Simulation summary

| Crystal | Space group | Case | Functional | Remark | Result |
|---|---|---|---|---|---|
| amorphous indium hafnium zinc oxide (In:Hf:Zn = 3:1:2 in atomic ratio) with interstitial hydrogen | - | simulation cell of 145 atoms, sample ID 6, Fermi level at the conduction band bottom, energies vs. ½H2 | HSE06 (relaxed in HSE06) | a learned potential made the glass; not checked against measurements; includes a lasting rearrangement of the glass | formation energy of a hydroxyl with two nearby trapped electrons at the most stable site in charge state -1 -0.88 eV |
| hydroxylated α-Al2O3(0001), with 15.3 bridging OH per nm² | - | reaction O-H* + TiI4 → O-TiI3* + HI (first ligand exchange), 1.37 nm² cell | rev-vdW-DF2//r2SCAN+rVV10 | r2SCAN+rVV10 missed its lab check on barriers; a higher saddle may lie on the way | energy barrier relative to the adsorbed reactants 1.41 eV; TS energy relative to isolated reactants -0.14 eV; reverse activation energy from an intermediate 1.33 eV; overall activation energy (maximum energy increase from any state to any later state, including desorption) 1.41 eV |
| Si(111)-(2×2) with adatoms and rest atoms, originally bare, with an adsorbed HBr density of 5.9 nm⁻² | - | reaction HBr(g) → HBr(surface, split or whole), periodic surface cell, 1.53 nm² in area | HSE06//r2SCAN+rVV10 | r2SCAN+rVV10 missed its lab check on metals; a rebuilt layer, which a real surface needn't reach | avg. reaction energy, zero to current coverage -2.11 eV; incremental reaction energy, averaged from 3.9 per nm² up to this coverage -1.04 eV |
| the reaction CH2CO* → CH2* + CO* on Ir(100) | - | - | optB88-vdW//rev-vdW-DF2 | the same calculation in rev-vdW-DF2 missed its lab check | activation energy from the adsorbed reactant 0.52 eV; ETS relative to the gas-phase reactant -1.78 eV |
| m-hafnia | - | tantalum–lutetium defect pair (Ta_Hf–Lu_Hf), charge -1, spin 1/2, about C1 symmetry, nucleus: Ta with 7 O at 2.00 to 2.24 Å, part of the defect and with the most spin | r2SCAN on HSE06 geometries | transition-metal guests' couplings missed their lab check; the orbital term is left out, and may be large; the isotropic part lacks core polarization; in a test radical the isotropic part was over 25% off the all-electron value | ¹⁸¹Ta anisotropic hyperfine parameter b (A∥ = a + 2b) -58.5 MHz |
| C vacancy near the interface of an Al2O3 layer on 4H-SiC(0001) | - | in 4H-SiC, 5.9 Å from interface 2 on the C face (000-1) facing Al2O3, bonded to 4 Si | DFT-HSE06 | one site in one model; this method missed its lab check | fixed-geometry +2 → +1 level above the valence-band edge of 4H-SiC 2.11 eV; E_rel (q: +2 → +1, after the vertical transition) 0.53 eV; fixed-geometry +1 → +2 level above the valence-band edge of 4H-SiC 0.92 eV; E_rel (q: +1 → +2, after the vertical transition) 0.65 eV; mass-weighted structural difference between the equilibrium geometries in charge states +2 and +1 2.1 amu^½ Å |
| single fluorine atom substituted into the ruthenium lattice 2.3 Å beneath the (10-11) face | - | - | rev-vdW-DF2 | - | height of the fluorine atom over the uppermost atoms of the pristine surface -2.98 Å; F offset from the lattice site 0.71 Å; distance between F and the closest Ru atom 2.27 Å; AIM atomic charge q_F -0.68 e; Δr_max (host atoms) 0.08 Å |
| bixbyite indium(III) oxide | Ia-3 | fluorine–hafnium defect pair (F_i–Hf_In), charge +1, spin 1/2, on the In site with 6 O at a mean 2.19 Å, about C1 symmetry, nucleus: In with 6 O at 2.11 to 2.24 Å, 4.61 Å from the atom with the most spin | DFT-HSE06 | a lower, rearranged state exists; the isotropic part lacks core polarization | principal ¹¹⁵In hyperfine coupling constant of smallest magnitude -22.5 MHz; principal ¹¹⁵In hyperfine coupling constant of intermediate magnitude -26.2 MHz; ¹¹⁵In hyperfine A-tensor eigenvalue with the largest absolute value -26.4 MHz |